Computed values

DFT (r2SCAN) run on orthorhombic LaGaO3 (space group Pnma), at 600 K finished: upper cut-off frequency enclosing 50% of the integrated spectral thermal conductivity κ(ω) = 65 1/cm, upper cut-off frequency enclosing 90% of the integrated spectral thermal conductivity κ(ω) = 401 1/cm
DFT (r2SCAN) run on B-Nb2O5 (space group C2/c), at 600 K finished: upper cut-off frequency enclosing 50% of the integrated spectral thermal conductivity κ(ω) = 75 1/cm, upper cut-off frequency enclosing 90% of the integrated spectral thermal conductivity κ(ω) = 392 1/cm